## BiHgO2Br (Pbcn, orthorhombic)
hybrid DFT (HSE06) results
computed direct gap Eg^dir: 2.78 eV

## tavorite-type Li2V(PO4)F
r2SCAN+U results
computed direct gap Eg^dir: 3.22 eV

## C3O2 (Cmc2_1, orthorhombic)
hybrid DFT (HSE06) results
computed direct gap Eg^dir: 2.19 eV

## Re3Te4Br (P-1, triclinic)
hybrid DFT (HSE06) results
computed direct gap Eg^dir: 1.27 eV

## NaCuZnS2 (P21/m)
HSEsol results
computed direct gap Eg^dir: 1.77 eV
calculated density: 4.06 g/cc

## K2Se3 (Cmc2_1, orthorhombic)
hybrid DFT (HSE06) results
computed direct gap Eg^dir: 1.62 eV

## Ni2CrO5 (I4_1/amd, tetragonal)
r2SCAN+U results
computed direct gap Eg^dir: 0.74 eV

## CuCdPS4 (Pna21)
hybrid DFT (HSE06) results
computed direct gap Eg^dir: 2.62 eV

## Sr2Mn2CuP2N (Immm, orthorhombic)
DFT (r2SCAN) results
computed direct gap Eg^dir: 0.47 eV

## Cs2RbBr3 (P4/mmm, tetragonal)
r2SCAN+rVV10 results
computed direct gap Eg^dir: 5.18 eV

## SrCa4Se5 (I4/mmm)
hybrid DFT (HSE06) results
computed direct gap Eg^dir: 3.01 eV

## Ca4Bi2Se2S5 (R-3m, rhombohedral)
hybrid DFT (HSE06) results
computed direct gap Eg^dir: 1.98 eV